Computed values

Bi$_2$Sb$_2$SeTe$_4$S, 2D form by r2SCAN+D3(BJ) (remark: doubtful: it includes the strain energy of another functional's geometry) => energy of mixing from Bi2Sb2SeTe5 and Bi2Sb2SeS5 as such sheets 15.26 meV/atom